Calculated properties

Compound  Symmetry  Case  Method  Remark  Formation energy with Fermi level in mid gap [eV]  Most stable charge with Fermi level in mid gap [e]  Formation energy with Fermi level at valence band top (charge +1) [eV]  Formation energy with Fermi level at valence band top (charge 0) [eV]  Formation energy with Fermi level at valence band top (charge -1) [eV]
ordered Ga$_{0.25}$Al$_{0.75}$P  #215  Cr substitutional on Al, ordered alloy, chemical potentials referenced to the elemental phases  HSE06  a hybrid suits this metal reservoir poorly; not checked against measurements  1.93  0.00  1.48  1.93  3.21